Q: What does HSE06-D3//r2SCAN+rVV10 give for aniline adsorbed on amorphous Si2N2O with 1.7 NH2, 3.4 OH and 3.4 NH per nm² (molecularly adsorbed at 0.85 per nm²) (remark: not checked against measurements; one small patch, and a learned potential made the glass; the surface is metastable, as it has a lower form)?
A: The E_slab+ads − E_slab − E_ads,free is -0.89 eV.